DFT results

When S2 Se4 Si2 Sn1 (Ibam, #72) is calculated with r²SCAN, the energy of formation is -0.53 eV per atom.
We ran r²SCAN on Ba1 Ca1 O4 (C2/m, #12) and found that its net moment is 0.00 μB per atom.
When bismuth telluride (Fddd, #70) is calculated with r2SCAN+rVV10, the energy of formation is -0.24 eV per atom. Experimentally, Bi2Te3 (R-3m) has a formation enthalpy of -77.4 kJ/mol (298 K).
When H2 Hf9 N10 (P$\bar{1}$, #2) is calculated with r²SCAN, the bulk modulus is 238 GPa.
When Ge4 Ni1 Pd3 (P2$_{1}$/m, #11) is calculated with r²SCAN, the volume is 15.5 Å³ per atom.
When B1 H6 K1 Mg1 (Cmcm, #63) is calculated with r²SCAN, the density is 1.21 g/cm³, the energy above competing phases is 77 meV/atom and the cohesive energy is 2.84 eV/atom.
When Ce4 O13 Sr4 (Pm, #6) is calculated with derived from HSE06, and from the study of self-trapping (r2SCAN, with the carrier's self-interaction removed), with any spin-orbit correction, the calculated band gap, with any spin-orbit shift, less the depth of the self-trapped hole's level is 1.96 eV.
We ran HSE06 on Bi2 Ge1 O8 W1 (P$\bar{1}$, #2) and found that its calculated least direct gap is 3.53 eV and its calculated band gap with spin-orbit coupling is 3.32 eV.
When B3 C13 K2(0001) surface (P6/mmm, #191) is calculated with r²SCAN, the adsorption energy of whole H2 in r2SCAN is -0.15 eV.
When Re5RuAl7 (P4/nmm) is calculated with PBEsol, the density is 11.18 g/cm³, the energy above competing phases is 9 meV/atom and the states at Fermi level is 0.12 per eV per atom.
We ran r²SCAN on In2 N2 Zr3 (P6$_{3}$/mmc, #194) and found that its net moment is 0.00 μB per atom.
We ran r²SCAN on O14 V2 W3 (P2$_{1}$/m, #11) and found that its electronic permittivity by r2SCAN is 5.68.
We ran r²SCAN on Ca1 Ga1 In1 O4 (Pnma, #62) and found that its net moment is 0.00 μB per atom.
When F4 In1 O16 S4 Tl3 (P$\bar{1}$, #2) is calculated with r2SCAN+rVV10, the net moment is 0.00 μB per atom.
We ran r²SCAN on Al2 As2 Mg1 Te2 Zn1 (P$\bar{4}$2$_{1}$m, #113) and found that its shear modulus is 26 GPa and its Young's modulus is 68 GPa.
When α-zinc phosphide(201) surface is calculated with r²SCAN (remark: perhaps lowered by a distortion), the surface energy is 0.59 J/m².